Computed values

Compound & Symmetry & Case & Theory & Remark & Result \\
\hline
gas-phase reaction Al(CH3CH(CH3)O)(CH3)2 + cyclo[OSiH2OSiH2] → Al(OSiH2OSiH2OCH(CH3)2)(CH3)2 & - & second reactant: a molecular model of a siloxane ring of two Si; surface modeled: silica & PW6B95-D3(BJ)//ωB97X-D3(BJ) & not checked against measurements; the new group bends back onto the metal, which a surface may not allow; the bond is only partly broken in the product & enthalpy change from reactants to products at 298 K -217.1 kJ/mol \\
AlSb & F-43m & Mn on Al's site, with the pure elements as reservoirs & HSE & a hybrid suits this metal reservoir poorly; not checked against measurements & formation energy with the Fermi level at midgap -0.10 eV; most stable charge state with the Fermi level at midgap -1 e; E_form at the VBM (q = 0) 0.53 eV; E_form at the VBM (q = -1) 0.77 eV \\
the gas-phase dissociation Mo(CNMe) → Mo + CNMe & - & CNMe: methyl isocyanide & CCSD(T)//ωB97X-D3(BJ) & not checked against measurements; a ground state's spin is unsure & bond dissociation energy at 0 K 0.60 eV \\
Mo(NH)F2 bound to the (001) face of β-Mo2N terminated by both molybdenum and nitrogen & - & - & rev-vdW-DF2 & this method missed its lab check & ΔE_form (ref. Mo(s), HF(g), NH3(g), H2(g)) -2.81 eV \\